Computed values

Task: estimate the WC result for Y2Ag (space group P-62m).
Answer: calculated band gap 0.0 eV